Computed values

DFT (LDA) gives VTaNa2O6 [Fm-3m] (at 12 GPa) a theoretical lowest direct band-gap energy E_dir of 0.685 eV. DFT (LDA) predicts that TiZrCd2O4S2 [I4mm] has a theoretical lowest direct band-gap energy E_dir of 0.785 eV.